Computed values

With DFT-r2SCAN, we obtain for triclinic Zn4Al3GaP4O4 (P1, triclinic) a density of 4.004 g/cm³, a mean distance to the nearest neighbour of 2.012 Å, a lattice constant a of 5.853 Å, a lattice constant b of 6.089 Å, a lattice constant c of 6.983 Å and a mean distance from Ga to its nearest neighbour of 1.943 Å.
With DFT-r2SCAN, we obtain for rhombohedral Hf2CSb (R-3m, rhombohedral) a density of 11.58 g/cm³, a mean distance to the nearest neighbour of 2.481 Å, a lattice constant a of 3.436 Å, a lattice constant c of 20.65 Å and a mean distance from the Hf site to its 3 nearest neighbours of 2.302 Å.